First-principles data

Q: What does optB88-vdW//rev-vdW-DF2 give for cyclo[CH2CH2CH2CH2CH2] adsorbed on Al-terminated NiAl(100) (remark: the same calculation in rev-vdW-DF2 missed its lab check)?
A: The adsorption energy (negative values indicate binding) is -0.47 eV and the formation energy (reference species: CH4(g), H2(g)) is 3.01 eV.

Q: What does r²SCAN molecular dynamics give for the As PKA in aluminum arsenide (AlAs) (F-43m) (46.9 eV PKA bonded to 4 Al, 144-atom supercell, 0 K, recoil along [-0.08 -1 -0.75], 33° from the direction to a bonded neighbor, impact parameter 0.6 Å relative to the As atom 4.0 Å ahead, single trajectory)?
A: The final number of aluminum vacancies (V_Al) is 1, the final number of arsenic vacancies (V_As) is 1, the number of displaced atoms remaining (interstitial, off-site or antisite) is 3, the N_repl (same-species replacements) is 3 and the final displacement of the primary knock-on atom is 4.1 Å.

Q: What does HSE06 on r²SCAN geometries give for an O atom (bonded to 4 Zn; 2.77 Å from the defect) at an O vacancy holding one H (charge -1; as H on metal; the missing O was bonded to 1 Ga and 3 Zn; nearest metals Ga at 1.7 Å, Zn at 1.9 Å, Zn at 2.1 Å, Zn at 2.3 Å and Ga at 3.5 Å) in amorphous Ga-Zn oxide (Ga:Zn = 1:2) (remark: such values missed their lab check; a learned potential made the glass; metals trap two of the electrons, and in HSE06 such forms are almost never as stable as charge +1; the sign means little, as η is near 1)?
A: The ¹⁷O C_Q is 2.89 MHz.

Task: estimate the HSE06-D3(BJ)//r²SCAN+rVV10 result for the etch step (*N)Si(OH)3 + H2O(g) → *NH + Si(OH)4(g) (H2O breaking the last Si-N back bond, with a neighbouring group of the surface as the proton's relay; once the site has reacted with 2 H2O) on (0001) surface of β-Si3N4 terminated by OH (6.0 nm⁻²) and NH (6.0 nm⁻²) (supercell cross-section 1.50 nm²) (remark: r2SCAN+rVV10 missed its lab check on barriers; the reference surface relaxed to a lower form; the surface is metastable, as it has a lower form).
Answer: Ea (from the adsorbed state) 1.81 eV, ΔE‡ measured from the separated reactants 1.19 eV and backward activation energy Ea,b (adsorbed products as reference) 1.88 eV

Q: What does r²SCAN molecular dynamics give for the recoil ejection of HfCl3 from the surface of initially bare amorphous HfO2, with O replaced by 2 Cl at 5.0 per nm² (HfCl3 kicked as a whole normal to and out of the surface, 1 Hf-O and 2 Hf-Cl bonds to the surface, Hf lying 1.94 Å below the top atom, 1.19 nm² lateral cell, 0 K) (remark: not checked against measurements; a learned potential made the glass)?
A: The estimated kinetic energy of outward center-of-mass motion of escaped HfCl4 for a recoil of 3.525 eV is 1.11 eV, the estimated kinetic energy of outward center-of-mass motion of escaped HfCl4 for a recoil of 5.875 eV is 3.20 eV and the estimated kinetic energy of outward center-of-mass motion of escaped HfCl4 for a recoil of 9.791 eV is 6.37 eV.

Task: estimate the transition-state theory on r²SCAN+rVV10 result for the reaction W-O + H2O → W-OH + H-O of one molecule with one W-O bond in WO3 with an amorphous structure (one representative site, d(W–O) = 1.83 Å, ∠W–O–W = 112°, attacked W bound to 6 O, leaving O to 2 W) (remark: not checked against measurements; a learned potential made the glass; other bonds change too; its cells are open ones, with large voids; the search is unsure in glasses with a metal; the attacked bond doesn't fully break; no tunnelling or back reaction).
Answer: log10(r/s⁻¹) for the per-bond rate r at 400 °C and an equilibrium gas pressure of 1 bar 1.2 and log10(r/s⁻¹) for the per-bond rate r at 900 °C and an equilibrium gas pressure of 1 bar 3.3

Q: What does binary-encounter-Bethe (BEB) theory on G0W0 levels//ωB97X-D3(BJ) give for gaseous NiI(NH2) (name: amidoiodonickel) (remark: not checked against measurements)?
A: The maximum total electron ionization cross section σ_max is 11.6 Å² and the E(σ_max) for electron-impact ionization is 70 eV.

Task: estimate the binary-encounter-Bethe (BEB) theory on G0W0 levels//ωB97X-D3(BJ) result for gaseous Rh(SiH3)(CO) (name: carbonyl(silyl)rhodium) (remark: not checked against measurements).
Answer: electron-impact total ionization cross section (TICS) at 8 eV 0.00193 Å², electron-impact total ionization cross section (TICS) at 10 eV 0.558 Å², electron-impact total ionization cross section (TICS) at 12 eV 1.60 Å², electron-impact total ionization cross section (TICS) at 15 eV 3.61 Å², electron-impact total ionization cross section (TICS) at 20 eV 6.88 Å² and electron-impact total ionization cross section (TICS) at 30 eV 11.2 Å²

Task: estimate the HSE06 on r²SCAN geometries result for an In atom (neighbours O at 2.17, 2.21, 2.24, 2.25 and 2.26 Å; H at 1.85 Å; nearest metal Ga at 3.20 Å; 1.85 Å from the defect) at an O vacancy with one H 3.7 Å away (charge -1; as H on metal; the missing O was bonded to 4 In; the metals nearest to the vacant site are Ga at 1.7 Å, In at 1.7 Å, In at 1.8 Å, In at 3.2 Å and Zn at 3.6 Å) in non-crystalline In–Ga–Zn oxide with [In]:[Ga]:[Zn] = 4:1:1 (remark: such values missed their lab check, which had only other elements; a learned potential made the glass; it may ionize in a larger cell; metals trap two of the electrons, and in HSE06 such forms are almost never as stable as charge +1).
Answer: ¹¹⁵In NQCC (C_Q) 176 MHz and electric field gradient asymmetry parameter 0.69

Q: What does HSE06 hybrid DFT give for the F–Li complex (F_i–Li_Zn) in IGZO (InGaZnO4) (P2/m) (Ga and Zn ordered in rows, charge +1, spin 3/2, about C1 symmetry, nucleus: Zn with 4 O at 1.94 to 1.98 Å, 4.22 Å from the atom with the most spin) (remark: the isotropic part lacks core polarization)?
A: The isotropic part of the zinc-67 hyperfine coupling is -8.35 MHz and the ⁶⁷Zn anisotropic hyperfine constant b (A∥ = a + 2b) is 0.55 MHz.

Q: What does rev-vdW-DF2 give for the step Ru(acac)2(CO)2* → Ru(CH3C(O)CHC(CH2)O)(acac)(CO)2* + H* on an Ru(10-15) slab carrying 5.9 preadsorbed CO per nm² (1.69 nm² cell, acac: acetylacetonate) (remark: this method missed its lab check on clean surfaces' barriers; it binds differently on the clean surface)?
A: The ETS(covered) − ETS(clean), both relative to the gas phase is 1.01 eV.

Q: What does r²SCAN+rVV10 give for one H2O molecule in GeO2 with an amorphous structure (at one cell's bottleneck, in a ring of 11 Ge and 11 O atoms, centred 2.18 Å from the nearest atom of the undisturbed glass, closest contact H to O 1.89 Å) (remark: not checked against measurements; a learned potential made the glass)?
A: The ETS − E_gas for permeation (TS: highest point of the easiest path through the glass, gas: free-gas reference state) is -0.24 eV, the diffusion barrier (highest point on the lowest-barrier path through the glass, relative to the lowest-energy site) is 0.69 eV and the ZPE-corrected minus uncorrected permeation barrier is 0.11 eV.